First-principles data

clean α-Fe2O3(01-12), reaction Fe(acac)* + Hacac(g) → Fe(acac)2* + H* (on O) at a top Fe atom (originally bonded to 5 O), surface unit cell of 1.35 nm² by r2SCAN+rVV10 (remark: not checked against measurements; a state may be metastable; crowded by its periodic images) -> reaction energy of the ligand's uptake -1.00 eV
single Sc-for-Si substitution 2.5 Å under the mixed Ni–Si termination of NiSi(111), crystal axes b, a, c in order of increasing length by BEEF-vdW on rescaled rev-vdW-DF2 geometries (remark: the same calculation in rev-vdW-DF2 missed its lab check on pure metals) -> substitution energy E_sub (Sc on the Si site, elemental solid reference states) -0.24 eV, energy of segregation from the corresponding site 4.9 Å deep to this site (negative if favorable) -0.21 eV
dissociation of gaseous RuCl2(CO) into RuCl2 and CO by PBE0-D3(BJ)//ωB97X-D3(BJ) (remark: not checked against measurements) -> bond dissociation energy D_0 1.45 eV
adsorbed C2H5 on Al-terminated θ-CuAl2(001) by rev-vdW-DF2 (remark: this method missed its lab check) -> ΔE_form (ref. CH4(g) and H2(g)) 0.85 eV
gaseous MnOF⁻, sextet, anion of: fluorooxomanganese by ωB97X-D3(BJ) -> harmonic frequency ω_1 (of 4 modes, lowest first) 117 1/cm, harmonic frequency ω_2 (of 4 modes, lowest first) 121 1/cm, harmonic frequency ω_3 (of 4 modes, lowest first) 493 1/cm, harmonic frequency ω_4 (of 4 modes, lowest first) 814 1/cm
P-doped Si3Ge (P-4m2, 3.12% of Ge sites substituted, 3.8×10²⁰ cm⁻³), atomically ordered alloy, neutral dopants on a regular lattice, r2SCAN cell of the dopant-free crystal, SOC off by TASK on r2SCAN geometries (remark: the same calculation in HSE06 missed its lab check; the sampled k-points may miss some valleys) -> Fermi level position above the VBM 1.051 eV, electron effective mass from the plasma frequency 0.438 m₀, bare plasma energy 1.09 eV
chlorine-passivated (2×1) reconstruction of the silicon (001) surface, outside the reaction site, reaction SiHCl3(g) → SiHCl2* + Cl* (dissociative adsorption) at the two atoms of one dimer (bare Si and bare Si), surface cell area 2.36 nm² by transition-state theory on HSE06-D3(BJ)//r2SCAN+rVV10 with a ωB97M-V cluster correction (remark: r2SCAN+rVV10 missed its lab check on barriers) -> log10 of the number of barrier crossings per second per free site from the gas at 1 Torr, 400 °C 3.0, log10 of the number of barrier crossings per second per free site from the gas at 1 Torr, 600 °C 2.6, log10 of the number of barrier crossings per second per free site from the gas at 1 Torr, 800 °C 2.4, log10 of the number of barrier crossings per second per free site from the gas at 1 Torr, 1000 °C 2.3, log₁₀ of the first-order rate constant for reaction from the adsorbed state, in s⁻¹, at 400 °C 9.1, log₁₀ of the first-order rate constant for reaction from the adsorbed state, in s⁻¹, at 600 °C 9.8
InGaZnO4 in the amorphous phase, In atom (bonded to 5 O; 2.33 Å from the defect) at an O vacancy (charge +2; the missing O was bonded to 2 In, 1 Ga and 1 Zn; nearest metals In at 2.3 Å, In at 2.3 Å, Zn at 2.5 Å, Ga at 2.9 Å and Ga at 3.2 Å) by r2SCAN meta-GGA (remark: such values missed their lab check, which had only other elements; a learned potential made the glass) -> C_Q (e²qQ/h) of ¹¹⁵In 92 MHz, η_Q 0.83
the aqueous cleavage of the Si-C bond of Si(OH)3-CH2SiH3 (a cluster model of SiC or SiCO) by HF, 3 further explicit waters, etchant at 1 mol/L, an alternative to the lowest path found, direct path with no adduct by r2SCAN-D4/SMD//B3LYP-D4 (remark: this method missed its lab check) -> Δ‡G at 25 °C (greatest increase from the reactants or any preceding local minimum) 151.0 kJ/mol
second transition state in the aqueous oxidation of the Si-Si bond of Si(SiH3)F2-SiH3 (a cluster model of silicon) by H2O2 with HCl, 3 further explicit waters, etchant at 1 mol/L, its parts already together, multistep oxidation; at this point: Si-O forms, Si-Si breaks, O-O breaks and H transfer by B3LYP-D4/C-PCM -> Si(central)–Si(leaving) bond length 2.423 Å, imag. freq. (abs. value) 451 1/cm
titanium in P6_3/mmc, Si_{Ti} by optB86b-vdW on r2SCAN geometries (remark: not checked against measurements) -> solution energy of Si relative to bulk Si -1.51 eV
the reaction CH3N(CH)CH2* → CH3N(CH)CH* + H* on Ni(111) by rev-vdW-DF2 (remark: not checked against measurements) -> reaction energy at infinite separation of the adsorbed species -0.12 eV
*Al(C2H5)2 → *Al(C2H5) + *C2H5 on the Al-terminated (110) facet of Al3Ti by r2SCAN+rVV10//rev-vdW-DF2 (remark: this method puts whole depositions too far uphill) -> reaction energy at infinite separation of the adsorbed species 0.05 eV
ruthenium aluminide in Pm-3m, freestanding 1.04 nm (100) film, 7-atomic-layer slab, Al termination on both surfaces, ordered H overlayer adsorbed on the upper one at a coverage of 5.6 atoms/nm², 300 K, current ∥ [011] by r2SCAN meta-GGA (remark: not checked against measurements) -> ballistic conductance per unit width 10.7 G₀/nm, ballistic conductance per unit area 0.794 ×10¹⁵ S/m², ratio of ballistic conductance per cross-sectional area to that of the bulk 0.583, electrical conductivity normalized to the bulk value for the same constant relaxation time 0.512, ballistic conductance normalised by that of the bare film for the same transport direction 1.07
Mn5Si3-type Zr5Si3 in P6_3/mcm by optB88-vdW//rev-vdW-DF2 -> E_f -0.77 eV per atom; vs measured: formation enthalpy = -613 kJ/mol
gas-phase reaction AlMe2(NEt2) → AlMe(NEt2) + Me by a collision-limit estimate on CCSD(T)//PBE0-D3(BJ) (remark: not checked against measurements) -> common logarithm of an upper bound on the high-pressure-limit rate constant in s⁻¹ at 200 °C -19.9, common logarithm of an upper bound on the high-pressure-limit rate constant in s⁻¹ at 300 °C -13.2, common logarithm of an upper bound on the high-pressure-limit rate constant in s⁻¹ at 400 °C -8.5
gaseous SiF3Cl, name: chlorotrifluorosilane by ωB97M-V//ωB97X-D3(BJ) (remark: not checked against measurements) -> vertical detachment energy of the anion 2.59 eV
appearance of Cl⁺ from gaseous AlH2Cl under electron impact (co-products: AlH2 + 2 e⁻) by ωB97M-V//ωB97X-D3(BJ) (remark: not checked against measurements) -> reaction threshold energy from thermochemistry at 0 K 18.20 eV
amorphous In-Ga-Zn oxide (In:Ga:Zn = 2:2:1), O atom (bonded to 3 In and 1 Ga at 1.89 to 2.46 Å), defect-free, quenched sample 4 by LAK on r2SCAN geometries (remark: such values missed their lab check; a learned potential made the glass) -> ¹⁷O C_Q 3.02 MHz
gaseous Sn(vinyl)4, name: tetravinyltin by B2GP-PLYP-D3(BJ)//ωB97X-D3(BJ) (remark: not checked against measurements) -> AIE 8.54 eV
wurtzite-structure GaN containing 8.33 at.% calcium and 4.17 at.% tantalum relative to total cations, zero stress, one Ga42Ca4Ta2N48 special quasirandom structure (SQS), single-domain by r2SCAN+rVV10 (remark: this method missed its lab check) -> piezoelectric coefficient d33 4.8 pm/V, piezoelectric coefficient d31 -2.2 pm/V, piezoelectric coefficient d15 -3.7 pm/V, effective thin-film piezoelectric constant d33,f, clamped in plane, along c 3.21 pm/V
bare C54-TiSi2(001), surface Ti atom (bonded to 8 Si, and to Br of the adsorbate; level with the adsorbate-free surface's top heavy atom) beside intact adsorbed HBr, coverage 0.64 per nm² by r2SCAN ΔSCF on r2SCAN+rVV10 geometries (remark: its lab check passed, but had no case like this; the thin slab distorts; the surface is metastable, as it has a lower form; at best metastable, as a reacted form is lower) -> E_B(Ti 2p3/2) − E_B(substrate Ti 2p3/2) 0.51 eV, initial-state contribution to the Ti 2p3/2 core-level shift relative to the substrate peak 0.87 eV, core-hole screening contribution to the Ti 2p3/2 BE shift relative to the substrate signal -0.36 eV
one Sb atom on free-standing monolayer 1H-MoS2 with Re in place of one Mo, where it lands by r2SCAN+rVV10 -> Bader charge on the Sb atom 0.25 e, Hirshfeld-partitioned spin magnetization on Sb 0.00 Bohr magnetons, net spin moment 0 Bohr magnetons, r_min(Sb–S) 2.30 Å
Si₂Ge≡Si• defect at the SiO2/Si0.75Ge0.25(110) interface, Si0.75Ge0.25 pseudomorphic to Si, 0.8 Å into the Si0.75Ge0.25 from interface 2, total charge 0, reaction: Si• + H2 → Si-H + H by LC-ωPBE (remark: one path at one site in one model; the released atom ends up bonded, not free; the same calculation in HSE06 missed its lab check) -> E_IS relative to neutral DB + H2(g) 0.23 eV, apparent activation energy relative to the separated neutral dangling bond and gas-phase H2 1.49 eV, energy change from the isolated neutral dangling bond and gaseous H2 to the final state 0.94 eV, total-energy change from separated reactants to separated products 1.06 eV
[Zn(NO3)2(H2O)4] in water, octahedral, singlet, ligand bound by 2 O; ligand, in any protonation state: nitrate by ωB97M-V/SMD//B3LYP-D4 with 12 explicit outer waters -> total IAO charge on the outer water molecules 0.13 e
Na–Re pair (neutral atoms, isolated), classical trajectories on the repulsive branch of the lowest potential curve found, Na impinging on stationary Re, laboratory impact energy by scalar-relativistic r2SCAN (remark: not checked against measurements) -> cross-section for nuclear stopping at an energy of 112 eV 79.8 eV Å², cross-section for nuclear stopping at an energy of 337 eV 141 eV Å², cross-section for nuclear stopping at an energy of 1123 eV 242 eV Å², cross-section for nuclear stopping at an energy of 3370 eV 365 eV Å²
β-silicon nitride, Se_{N}, nitrogen site having 3 silicon neighbours, mean distance 1.73 Å, excess of spin-up over spin-down worth 0 μB at charge +1 and 1 μB at charge 0, charge +1 relaxed to a metastable form by HSE06 + one-dimensional multiphonon theory (remark: one charge is never the lowest (negative U); one vibration describes it poorly; such values missed their lab check badly, and real capture can be far faster) -> direct multiphonon-emission cross section for valence-band hole capture at 300 K, q = 0 8.1e-20 cm², direct multiphonon-emission cross section for valence-band hole capture at 150 K, q = 0 2.7e-20 cm², direct multiphonon-emission cross section for valence-band hole capture at 450 K, q = 0 2.6e-19 cm², hole capture coefficient C_p at 300 K by direct multiphonon capture, initial charge state 0 9.4e-13 cm³/s, E_a of the hole-capture cross-section σ_p(T) around 300 K (initial charge state q = 0) 0.06 eV
[Co(CH3S)(H2O)5]⁺(aq), octahedral, quartet, ligand bound by 1 thiol S; ligand, in any protonation state: methanethiolate by ωB97M-V/SMD//B3LYP-D4 with no outer waters -> Wiberg bond order from Co to the ligand's thiol S 0.48, smallest Wiberg bond order among the Co–OH2 bonds 0.12, highest Wiberg bond index (WBI) between Co and a coordinated water molecule 0.14
the gas-phase dissociative electron attachment e⁻ + Cu(allyl)2 → Cu(allyl) + allyl⁻ by r2SCAN-D4//ωB97X-D3(BJ) (remark: not checked against measurements) -> reaction threshold energy from thermochemistry at 0 K 1.46 eV
amorphous Al2O3 surface bearing 7.2 OH groups per nm², reaction [C2H3O2]* + Mo(CO)6 → [C2H3O2]Mo(CO)5* + CO at a full inhibitor layer of acetic acid (bound by AcOH + OH* → C2H3O2* + H2O; 5.4 per nm²), 1.11 nm² surface unit cell by ωB97M-V//r2SCAN+rVV10 (remark: not checked against measurements; one patch of a glass that a learned potential made; the reference layer relaxed to a lower form; the slab has a lower form) -> transition-state level, with the zero of energy at the separated reactants 0.58 eV, transition-state energy relative to the adsorbed state 1.22 eV, ΔE_rxn (separated reactants → adsorbed products) 0.03 eV, reaction energy between isolated reactants and isolated products 0.20 eV
H-transfer step from adsorbed CHOH to the Co(0001) surface, CHOH* → HCO* + H* by RPBE//rev-vdW-DF2 (remark: not checked against measurements) -> reaction energy at infinite separation of the adsorbed species -0.40 eV
amorphous SiO2 slab with 4.1 Si-bound CH3 groups per nm² of surface, etch step (*O)3Si(CH3) + HF(g) + HF(g) → (*O)2SiF(CH3) + *OH + HF(g) (HF breaking the Si-O back bond, with a second HF as the proton's relay), Si center with bond distances of 1.62, 1.64 and 1.67 Å to O and 1.85 Å to C before reaction, 1.62 Å bond cleaved, 1.45 nm² simulation cell by rev-vdW-DF2//r2SCAN+rVV10 (remark: not checked against measurements; one patch of a glass that a learned potential made; one site of one small amorphous model) -> coadsorption energy E_coads of both reactant molecules (negative = bound) -0.88 eV, energy of reaction for the most favourable site examined, with reactants and products at infinite separation -2.04 eV